Computed values

Formula, Space group, Functional, Absorption of a small sphere in water (400 to 700 nm) [μm²/μm³], Absorption of a small sphere in water (700 to 1350 nm) [μm²/μm³]
RuNi2Y6, No. 71, r2SCAN meta-GGA, 15, 4.9
ZrPdAg, P63/mmc, r2SCAN meta-GGA, 21, 6.0
YMgRhIn3, Pmma, r2SCAN meta-GGA, 14, 3.9
Sc5Pt2, Ibam, r2SCAN meta-GGA, 17, 5.3
Ga6In2Mg, No. 191, r2SCAN meta-GGA, 9.2, 2.6
Y4SbTe2Se, No. 10, r2SCAN+rVV10, 17, 18
TlPtH4, No. 15, r2SCAN meta-GGA, 9.8, 10
V4MoRu3, Pmmm, r2SCAN meta-GGA, 7.2, 3.1
Y3PtAu2In3, P-62m, r2SCAN meta-GGA, 15, 5.4
Ru2Y3, No. 139, r2SCAN+rVV10, 18, 6.0
Zn6NbHf, No. 123, r2SCAN meta-GGA, 16, 6.7
ZnIr4La2P3, No. 115, r2SCAN meta-GGA, 12, 5.1
GaPd3Y2Si4, No. 115, r2SCAN meta-GGA, 15, 7.2
Sn2NiTe2F2, No. 115, r2SCAN meta-GGA, 13, 10
Au4Mg4Y3, No. 71, r2SCAN meta-GGA, 26, 4.8
GaV3, No. 63, r2SCAN meta-GGA, 9.7, 3.5
ZnCu4Ca, No. 216, r2SCAN meta-GGA, 21, 6.1
Y6SiP2Te3, No. 12, r2SCAN+rVV10, 12, 9.9
CaYRhPt, P4mm, r2SCAN meta-GGA, 30, 4.1
Ni2Fe3, No. 123, r2SCAN meta-GGA, 14, 5.6
Sn, No. 225, r2SCAN meta-GGA, 4.6, 1.5
Sc2PSe, No. 166, r2SCAN meta-GGA, 12, 15
CuNdSi, No. 194, r2SCAN meta-GGA, 19, 6.1
Lu4CoB13, P4/mnc, r2SCAN meta-GGA, 17, 7.2